At the HSEsol level, trigonal TiMoTaC₃ (titanium molybdenum tantalum carbide) [P3m1, #156] (under uniaxial strain of -3% in the [0001] direction) shows a computed E_gap of 0.00 eV. At the PBEsol level, cubic NaBa₄Ta₃O₁₂ (sodium barium tantalum oxide) [Im3̄m, #229] ([110], [001] shear strain component = +4.5%) (remark: doubtful: the result may have an error that comes from the set-up or the analysis) shows an electron effective mass of 0.76 mₑ. According to PBEsol, monoclinic LaRuGeSi [P2₁/m, #11] has a formation energy of -0.88 eV per atom. According to r²SCAN, rhombohedral NaGaTe₂ (sodium gallium telluride) [R3̄m, #166] has a crystallographic density D_x of 5.239 g/cc, a nearest-neighbor distance averaged over all atoms of 2.945 Å, a length of lattice vector a of 4.100 Å, a unit-cell parameter c of 22.73 Å and a mean bond length between the Ga site and its 6 nearest neighbours of 2.849 Å. According to vdW-DF2, NiCo6Ge [P-6m2] (+0.75% biaxial strain in the (0001) plane) has a N(E) within ~0.2 eV of E_F of 1.304 states/eV per atom, a DOS spin polarization near E_F of -71.84 %, a maximum local spin moment of 1.501 Bohr magnetons, an E_strain of 1.266 meV atom⁻¹ and a half-trace of the in-plane stress tensor (compression negative) of 2.156 GPa. At the LDA level, monoclinic C₁₀H₉NO₂ [P2₁, #4] (at 4 GPa) shows a computed E_gap of 2.49 eV. According to r²SCAN+D3(BJ)-ATM+SOC, tetragonal AuAlF₅ (gold aluminum fluoride) [P4/n, #85] (remark: doubtful: it includes the strain energy of another functional's geometry) has a formation energy of -2.43 eV per atom. According to Stillinger-Weber (force field), Hg4SSe2Te [R3m] (-1.5% biaxial strain in the (10-10) plane) has an E_strain of 2.999 meV atom⁻¹ and a half-trace of the in-plane stress tensor (compression negative) of -1.124 GPa. According to r²SCAN, cubic intermetallic PdAu [Pm3̄m, #221] has a length of lattice vector a of 3.197 Å, a crystallographic density D_x of 15.42 g/cc and a nearest-neighbor distance averaged over all atoms of 2.768 Å. According to r²SCAN, BiSbTe [P4/nmm] (remark: without LO-TO splitting) has an ω_max(Γ) of 97 cm⁻¹. According to SevenNet-0 (machine-learned potential), trigonal intermetallic W₂Ru₇Co [P3m1, #156] has a formation energy of 0.14 eV per atom. At the vdW-DF-C09 level, AgAuSn [F-43m] (remark: doubtful: it includes the strain energy of another functional's geometry) shows a formation energy of 0.03 eV per atom.